Calculated properties

crystal, symmetry, case, theory, remark, result
Pb4Zr3TiO12, P1, "Nb on Zr's site, site 1a at 0.14 0.69 0.37", r2SCAN with HSE06 band edges, -, unpaired electron count at charge +1 0.00; unpaired electron count at charge 0 1; unpaired electron count at charge -1 2
HfSe₃, #11, "P substituting for Se (P(Se)), reduced coordinates (0.61, 0.25, 0.83), position 2e", r2SCAN+rVV10 with HSE06 band edges, -, unpaired electron count at charge 0 1; unpaired electron count at charge -1 0.00
Mg₂GaPN₄, #31, "O substituting for N (O(N)), Wyck. 2a, frac. coords. 0 0.66 0.67", r2SCAN with HSE06 band edges, -, unpaired electron count at charge +1 0.00; unpaired electron count at charge 0 1; unpaired electron count at charge -1 0.00
Y6WO12, R-3, W on Y's site, r2SCAN with HSE06 band edges, -, unpaired electron count at charge +3 0.00; unpaired electron count at charge +2 1; unpaired electron count at charge +1 2; unpaired electron count at charge 0 3
Mg2V2O7, P-1, "Mg on V's site, site 2i at 0.36 0.29 0.86", r2SCAN with HSE06 band edges, -, unpaired electron count at charge +1 0.00; unpaired electron count at charge 0 1; unpaired electron count at charge -1 0.00; unpaired electron count at charge -2 1; unpaired electron count at charge -3 0.00
C15H10Cl2O, P-1, "Cl vacancy, site 2i at 0.07 0.94 0.11", r2SCAN+rVV10 with HSE06 band edges, further charges may be stable, unpaired electron count at charge 0 1
MgZnS₂, #26, "antisite Zn on the S sublattice (Zn(S)), Wyck. 2a, frac. coords. 0 0.17 0.39", r2SCAN with HSE06 band edges, further charges may be stable, unpaired electron count at charge +2 0.00; unpaired electron count at charge +1 1; unpaired electron count at charge 0 0.00; unpaired electron count at charge -1 1
Mg₃MoN₄, #31, Mo self-interstitial (Moᵢ), r2SCAN with HSE06 band edges, further charges may be stable, unpaired electron count at charge +5 1; unpaired electron count at charge +4 0.00; unpaired electron count at charge +3 1; unpaired electron count at charge +2 2; unpaired electron count at charge +1 1; unpaired electron count at charge 0 0.00
Ca₃In₂Si₃O₁₂ garnet, -, vacancy on the Si sublattice (V(Si)), r2SCAN with HSE06 band edges, further charges may be stable, unpaired electron count at charge +3 1; unpaired electron count at charge +2 0.00; unpaired electron count at charge +1 1; unpaired electron count at charge 0 0.00; unpaired electron count at charge -3 1; unpaired electron count at charge -4 0.00
Mg₃ZnO₄, #47, "vacancy on the O sublattice (V(O)), 2s site at (0.5, 0, 0.24)", r2SCAN with HSE06 band edges, further charges may be stable, unpaired electron count at charge +2 0.00; unpaired electron count at charge +1 1; unpaired electron count at charge 0 0.00
cubic Hf₃N₄, #220, vacancy on the N sublattice (V(N)), r2SCAN with HSE06 band edges, further charges may be stable, unpaired electron count at charge +3 0.00; unpaired electron count at charge +2 1; unpaired electron count at charge +1 0.00
dolomite (CaMg(CO₃)₂), -, Cl substituting for O (Cl(O)), r2SCAN with HSE06 band edges, -, unpaired electron count at charge +1 0.00; unpaired electron count at charge 0 1; unpaired electron count at charge -1 0.00
MgHgSn2P4, I-4, "Mg on Sn's site, site 2d at 0 0.5 0.75", r2SCAN+rVV10 with HSE06 band edges, further charges may be stable, unpaired electron count at charge -1 1; unpaired electron count at charge -2 0.00
Ba₂TiS₄, #11, "La substituting for Ba (La(Ba)), reduced coordinates (0.21, 0.25, 0.04), position 2e", r2SCAN+rVV10 with HSE06 band edges, further charges may be stable, unpaired electron count at charge +1 0.00; unpaired electron count at charge 0 1
In3AlSb4, I-42m, Al vacancy, r2SCAN+rVV10 with HSE06 band edges, -, unpaired electron count at charge 0 1; unpaired electron count at charge -2 1; unpaired electron count at charge -3 0.00
HfZrO₄, #4, vacancy on the Hf sublattice (V(Hf)), r2SCAN with HSE06 band edges, further charges may be stable, unpaired electron count at charge +2 0.00; unpaired electron count at charge +1 1; unpaired electron count at charge 0 0.00; unpaired electron count at charge -1 1; unpaired electron count at charge -2 0.00; unpaired electron count at charge -3 1
CuAsO₄, #12, As self-interstitial (Asᵢ), r2SCAN+rVV10 with HSE06 band edges, -, unpaired electron count at charge +5 0.00; unpaired electron count at charge +4 1; unpaired electron count at charge +3 0.00
A-La₂O₃, -, Fe substituting for La (Fe(La)), r2SCAN with HSE06 band edges, further charges may be stable, unpaired electron count at charge -3 2
α-KHF₂, -, F self-interstitial (Fᵢ), r2SCAN with HSE06 band edges, -, unpaired electron count at charge +1 0.00; unpaired electron count at charge 0 1; unpaired electron count at charge -1 0.00
CsSbH₂Cl₈, #2, H self-interstitial (Hᵢ), r2SCAN+rVV10 with HSE06 band edges, -, unpaired electron count at charge +1 0.00; unpaired electron count at charge 0 1; unpaired electron count at charge -1 0.00
beta-Li₃TaO₄, -, "antisite Ta on the Li sublattice (Ta(Li)), 8f site at (0.04, 0.1, 0.13)", r2SCAN with HSE06 band edges, further charges may be stable, unpaired electron count at charge -3 1; unpaired electron count at charge -4 0.00
La₄N₂Se₃, #15, vacancy on the N sublattice (V(N)), r2SCAN+rVV10 with HSE06 band edges, further charges may be stable, unpaired electron count at charge +3 0.00; unpaired electron count at charge +2 1; unpaired electron count at charge +1 0.00
K2NiF4-type Ca2GeO4, I4/mmm, Ge vacancy, r2SCAN with HSE06 band edges, -, unpaired electron count at charge +2 0.00; unpaired electron count at charge +1 1; unpaired electron count at charge 0 0.00; unpaired electron count at charge -1 1; unpaired electron count at charge -2 0.00; unpaired electron count at charge -3 1
rhombohedral BiI₃, -, Eu substituting for Bi (Eu(Bi)), r2SCAN+rVV10 with HSE06 band edges, further charges may be stable, unpaired electron count at charge 0 6; unpaired electron count at charge -1 7
Ca2Sn, Pnma, N on Sn's site, r2SCAN with HSE06 band edges, -, unpaired electron count at charge +1 0.00; unpaired electron count at charge 0 1
arsenopyrite-type RuSbS, -, Br substituting for S (Br(S)), r2SCAN with HSE06 band edges, -, unpaired electron count at charge +1 0.00; unpaired electron count at charge 0 1; unpaired electron count at charge -1 0.00
Cu₂GeS₃, #44, antisite Cu on the Ge sublattice (Cu(Ge)), r2SCAN with HSE06 band edges, -, unpaired electron count at charge 0 3
GeSb₂Te₄, #160, Sb self-interstitial (Sbᵢ), r2SCAN+rVV10 with HSE06 band edges, further charges may be stable, unpaired electron count at charge +3 0.00; unpaired electron count at charge +2 1; unpaired electron count at charge +1 0.00
Cd₂Ge₂As₃P, #5, "vacancy on the As sublattice (V(As)), Wyckoff position 4c at (0.25, 0.26, 0.72)", r2SCAN+rVV10 with HSE06 band edges, further charges may be stable, unpaired electron count at charge 0 1; unpaired electron count at charge -1 0.00
β-LiAsSe₂, -, Sn substituting for As (Sn(As)), r2SCAN with HSE06 band edges, -, unpaired electron count at charge 0 1; unpaired electron count at charge -1 0.00
Cu2GaAlTe4, I-4, Al vacancy, r2SCAN+rVV10 with HSE06 band edges, -, unpaired electron count at charge 0 1; unpaired electron count at charge -2 1; unpaired electron count at charge -3 0.00
Sr₄Nb₂O₉, #176, "antisite Nb on the Sr sublattice (Nb(Sr)), Wyckoff 2b, (x, y, z) = (0, 0, 0)", r2SCAN with HSE06 band edges, -, unpaired electron count at charge +3 0.00; unpaired electron count at charge +2 1; unpaired electron count at charge +1 2; unpaired electron count at charge 0 3; unpaired electron count at charge -1 0.00